crystal & system & functional & remark & out-of-plane electric field in the film (negative when opposite to the polarization) [MV/cm] \\
\hline
a shorted capacitor of polar (Pca21) Hf0.5Zr0.5O2 (001) between W(110) electrodes & 8 cation planes thick, ordered alloy, bcc W strained to fit the film, abrupt single-domain model, polarization counted from cubic fluorite & RPBE on r2SCAN+rVV10 geometries & not checked against measurements & 2.6 \\